Formula & Functional & Remark & Bond dissociation energy at 0 K [eV] \\
\hline
gas-phase dissociation AlMe2(NH3) → AlMe2 + NH3 & PBE0-D3(BJ)//ωB97X-D3(BJ) & not checked against measurements & 0.86 \\